Computed values

formula & case & theory & d(Ti–Br) for the bond broken by the reaction [Å] & Ti-Br MBO (bond broken on reaction) & d(Ga–C) for the bond broken by the reaction [Å] & Ga-C MBO (bond broken on reaction) & Ti-C internuclear distance for the bond formed in going from reactants to products [Å] & Ti-C Mayer bond order (bond formed by the reaction) \\
\hline
intermediate in the gas-phase exchange of ligands between TiBr4 and Ga(CH3)3 to give Ti(CH3)Br3 and Ga(CH3)2Br & 2S+1 = 1, both reactant-side and product-side bonds present & ωB97X-D3(BJ) & 2.55 & 0.78 & 2.07 & 0.63 & 2.43 & 0.54 \\